DFT results

[DFT (r2SCAN)] LiCuUS4 in Imm2: distance to the next valence band of its spin = 0.17 eV
[DFT (r2SCAN)] orthorhombic TiV₂Ru in Immm, no. 71: energy of formation = -0.4 eV per atom
[DFT (r2SCAN)] tetragonal BaPd₄In₆ in I4̄2m, no. 121: mean Bader charge (Ba) = 1.18 e, mean Bader charge (Pd) = -0.80 e, mean Bader charge (In) = 0.34 e
[DFT (r2SCAN)] HgTeO3 in P-1: mean electron mass = 1.00 electron masses
[r2SCAN shifted to the HSE06 gap] Li6VO5Cl in F-43m: refractive index at long wavelengths = 1.76, electronic permittivity = 3.11, refractive index at 589 nm = 1.79, Abbe number = 35, onset of direct absorption at 1 per μm = 5.06 eV, calculated onset above band gap = 0.04 eV
[DFT (r2SCAN)] YHfN2 in R-3m: interband ε2 (0.5 eV) = 21, interband ε2 (0.75 eV) = 8.1, interband ε2 (1 eV) = 3.0, interband ε2 (1.25 eV) = 1.6, interband ε2 (1.5 eV) = 1.0, interband ε2 (2 eV) = 0.50
[DFT (r2SCAN)] rhombohedral Ca₂CdIrO₆ in R3̄, no. 148: hole mass (in the ab plane) = 2.1 m_e, hole mass (along c) = 1.8 m_e
[r2SCAN+rVV10] monoclinic Sc₅ZrSb₆ in C2/m, no. 12: permittivity at 633 nm (ε1) = 8.7, permittivity at 633 nm (ε2) = 16
[DFT (r2SCAN)] rhombohedral Li₃BaMnN₃ in R3̄, no. 148: mean electron mass = 3.50 electron masses
[r2SCAN+rVV10] La3IrSb in Pnma, 121Sb Mössbauer spectrum: isomer shift against InSb (Sb) = 1.20 mm/s, quadrupole coupling (Sb) = -1.63 mm/s, field gradient Vzz (Sb) = 3.71 ×10²¹ V/m², field gradient's asymmetry (Sb) = 0.28
[r2SCAN+SOC] tetragonal CaAg₂V₄O₁₂ in P4/nbm, no. 125: valence spin splitting = 0.00 meV, valence spin splitting coefficient α = 0.00 eV Å, conduction spin splitting = 0.00 meV, conduction spin splitting coefficient α = 0.00 eV Å
[DFT (r2SCAN)] cubic MgTiIrGa in F4̄3m, no. 216: mean Bader basin volume (Mg) = 5.0 Å³, mean Bader basin volume (Ti) = 10.1 Å³, mean Bader basin volume (Ir) = 27.7 Å³, mean Bader basin volume (Ga) = 18.1 Å³
[DFT (r2SCAN)] tetragonal ordered Ta₀.₅Nb₂.₅Ru in I4/mmm, no. 139: absorption of a small sphere in water (400 to 700 nm) = 10 μm²/μm³, absorption of a small sphere in water (700 to 1350 nm) = 2.9 μm²/μm³
[r2SCAN+U] rhombohedral CsCrF₆ in R3̄m, no. 166: mean Bader basin volume (Cs) = 35.2 Å³, mean Bader basin volume (Cr) = 5.7 Å³, mean Bader basin volume (F) = 16.5 Å³
[DFT (r2SCAN)] rhombohedral ZnTcF₆ in R3̄, no. 148: electrons per atom (filled shells, Zn 3d) = 9.9, band centre from the valence band top (filled shells, Zn 3d) = -4.33 eV, electrons per atom (filled shells, Tc 4d) = 4.5, band centre from the valence band top (filled shells, Tc 4d) = -3.25 eV, electrons per atom (filled shells, F 2p) = 5.6, band centre from the valence band top (filled shells, F 2p) = -4.30 eV
[DFT (r2SCAN)] tetragonal MgAu₁₂In₃ in P4/mmm, no. 123: resistivity times mean free path along worst axis = 10.7 ×10⁻¹⁶ Ω m²
[hybrid DFT (HSE06)] monoclinic FrCoTaO₂F₄ in C2, no. 5: sizes of the largest moments within atomic spheres (Co) = 2.63 μB
[r2SCAN+rVV10 shifted to the HSE06 gap] monoclinic NaAgRe₂O₈ in C2/m, no. 12: refractive index at long wavelengths = 1.99, electronic permittivity = 3.98, refractive index at 589 nm = 2.05, birefringence at long wavelengths = 0.151, birefringence at 589 nm = 0.183, Abbe number = 22
[DFT (r2SCAN)] AgNbTeO6 in P-31c: elastic constant (C11) = 209 GPa, elastic constant (C12) = 146 GPa, elastic constant (C13) = 35.7 GPa, elastic constant (C33) = 61.5 GPa, elastic constant (C44) = 9.7 GPa, elastic constant (C15) = 1.3 GPa
[r2SCAN+SOC] tetragonal SrCu₂F₈ in I4̄, no. 82: valence spin splitting = 26 meV, conduction spin splitting = 0.00 meV
[DFT (r2SCAN)] trigonal Fr₂SeF₆ in P3̄m1, no. 164: mean electron mass = 1.80 electron masses
[DFT (r2SCAN)] hexagonal LaRh₃Pt₂ in P6/mmm, no. 191: permittivity at 633 nm (ε1) = -12, permittivity at 633 nm (ε2) = 22
[r2SCAN+U+rVV10 shifted to the HSE06 gap] monoclinic KCoScBr₆ in C2, no. 5: onset of direct absorption at 1 per μm = 3.96 eV, calculated onset above band gap = 0.07 eV, onset of direct absorption at 10 per μm = 4.63 eV, direct absorption at 589 nm = 0.00 per μm, efficiency of an ideal solar cell 0.5 μm thick by direct absorption = 0.0 %
[DFT (r2SCAN)] tetragonal Ca₄LaAu₅ in P4/mmm, no. 123: bulk modulus = 57 GPa
[DFT (r2SCAN)] γ-germanium(IV) nitride: electrons per atom (filled shells, Ge 4s) = 0.8, band centre from the valence band top (filled shells, Ge 4s) = -8.83 eV, electrons per atom (filled shells, Ge 4p) = 1.2, band centre from the valence band top (filled shells, Ge 4p) = -4.31 eV, electrons per atom (filled shells, N 2p) = 4.3, band centre from the valence band top (filled shells, N 2p) = -3.24 eV
[DFT (r2SCAN)] rhombohedral Sc₄Pd₂Pt in R3̄m, no. 166: mean Bader charge (Sc) = 1.55 e, mean Bader charge (Pd) = -2.09 e, mean Bader charge (Pt) = -2.04 e
[DFT (r2SCAN)] monoclinic Ba₃Ag₂Al₄ in C2/m, no. 12: interband ε2 (3 eV) = 10, interband ε2 (5 eV) = 4.2
[DFT (r2SCAN)] tetragonal YMg₂Cu₂ in I4/mmm, no. 139: interband ε2 (0.5 eV) = 67, interband ε2 (0.75 eV) = 23, interband ε2 (1 eV) = 18, interband ε2 (1.25 eV) = 17, interband ε2 (1.5 eV) = 9.2, interband ε2 (2 eV) = 11
[r2SCAN+U] rhombohedral Sr₃Mn₂O₆ in R3̄c, no. 167: nearest neighbours (Mn–O) = 1.93 Å, nearest neighbours (Sr–O) = 2.52 Å
[DFT (r2SCAN)] hexagonal Hf₃IrCu₂Al₃ in P6̄2m, no. 189: states at the Fermi level = 0.59 per eV per atom
[DFT (r2SCAN)] Ba6Co25S27 in P-1: gap slope with pressure = -8.2 meV/GPa, calculated gap slope with log volume = 0.41 eV, calculated least direct gap slope with log volume = -0.11 eV, log moment slope with log volume = 1.00, hydrostatic bulk modulus = 49.5 GPa
[DFT (r2SCAN)] tetragonal ThAgPO in P4/nmm, no. 129: electrons per atom (filled shells, Th 6d) = 1.8, band centre from the valence band top (filled shells, Th 6d) = -4.82 eV, electrons per atom (filled shells, Th 5f) = 0.6, band centre from the valence band top (filled shells, Th 5f) = -3.49 eV, electrons per atom (filled shells, Ag 4d) = 9.8, band centre from the valence band top (filled shells, Ag 4d) = -5.12 eV